## HfNi4As4 in P4/m
r2SCAN+rVV10 results
ΔHf: -0.4 eV atom⁻¹